Simulation summary

1. LiNbF₆ (lithium hexafluoroniobate) (R3̄): r²SCAN frequency of the most intense IR-active phonon 597 cm⁻¹, intensity of the strongest IR band 1070 km/mol, sum of IR intensities 3080 km/mol, frequency of the highest polar LO mode 716 cm⁻¹
2. Ag₂O₃ (silver(III) oxide) (Fdd2): r²SCAN vibrational free energy F_vib at T = 50 K 63 meV/atom, vibrational free energy F_vib at T = 100 K 61 meV/atom, vibrational free energy F_vib at T = 200 K 51 meV/atom, vibrational free energy F_vib at T = 298 K 33 meV/atom, vibrational free energy F_vib at T = 600 K -58 meV/atom, vibrational free energy F_vib at T = 1000 K -235 meV/atom
3. GaSiS₃ (P3̄1m), temp. 600 K: r2SCAN+rVV10 median group velocity of heat-carrying phonons along the direction of lowest thermal conductivity 2.3 km/s, τ_median of heat carriers along the axis of smallest κ 18 ps
4. MgCdSeS (P3m1): r2SCAN+rVV10 vibrational free energy F_vib at T = 50 K 33 meV/atom, vibrational free energy F_vib at T = 100 K 28 meV/atom, vibrational free energy F_vib at T = 200 K 8 meV/atom, vibrational free energy F_vib at T = 298 K -23 meV/atom, vibrational free energy F_vib at T = 600 K -159 meV/atom, vibrational free energy F_vib at T = 1000 K -399 meV/atom
5. La₃AuSiSe₇ (P6₃): r2SCAN and r2SCAN+rVV10 ε(0) 15
6. Ca₂RhHfO₆ (calcium rhodium hafnium oxide) (P2₁/c), temp. 600 K: r²SCAN cutoff frequency for 50% of the phonon heat transport 65 cm⁻¹, cutoff frequency for 90% of the phonon heat transport 188 cm⁻¹
7. GeSi₃ (P4̄m2): r²SCAN (remark: signs depend on the cell's orientation) piezoelectric matrix element d15 (strain-charge form) -0.2 pC/N, piezoelectric matrix element d31 (strain-charge form) -0.1 pC/N
8. Cu3TaTe4 (P-43m), at 300 K: r2SCAN+rVV10 median free path of the heat carriers 83 nm, median group velocity of heat-carrying phonons 1.6 km/s, median relaxation time τ of the heat carriers 48 ps
9. Mg₃Mo₂Al₁₈ intermetallic (Fd3̄m): r²SCAN pressure shift rate of the highest-frequency vibrational mode 6.3 cm-1/GPa, γ_i of the highest-frequency mode 1.45, minimum mode Grüneisen parameter for frequencies at or above 50 cm-1 0.2, bulk modulus B 98 GPa
10. Ag₂Al₅ intermetallic (R3̄m): r²SCAN phonon energy ħω below which 50% of the resistivity ρ(77 K) arises 14 meV
11. Pt₅TlAs (platinum thallium arsenide) (P4/mmm): HSE06+SOC undoped a-axis Seebeck coefficient at 300 K -1 uV/K, undoped a-axis Seebeck coefficient at 600 K -1 uV/K, undoped a-axis Seebeck coefficient at 900 K -1 uV/K, Seebeck coefficient along c at zero doping and T = 300 K -3 uV/K, Seebeck coefficient along c at zero doping and T = 600 K -6 uV/K, Seebeck coefficient along c at zero doping and T = 900 K -10 uV/K
12. Fe3Co4 (I4/mmm): PBEsol bulk resistivity at room temperature 2 μΩ·cm